Calculations on an O vacancy with added H near the interface of amorphous Al2O3 on β-Ga2O3(-201) (in the amorphous Al2O3, 1.1 Å away from interface 1) with DFT-r2SCAN (remark: one site in one model; a lower structure may be missing; the passivant doesn't stay bonded at the defect; a nearby site is lower; a lower state of another sort isn't counted; not checked against measurements) yield a binding energy (positive if bound) relative to interstitial H 5.3 Å into the amorphous Al2O3 (Fermi level at the VBM of β-Ga2O3) of -1.27 eV and a binding energy (positive if bound) relative to interstitial H 5.3 Å into the amorphous Al2O3 (Fermi level at mid-gap of β-Ga2O3) of -1.27 eV.